intermetallic Sc5FeZn4 [P4/mmm, no. 123]
functional: r²SCAN
minimum Sc–Fe interatomic distance: 2.80 Å
minimum Sc–Zn interatomic distance: 2.87 Å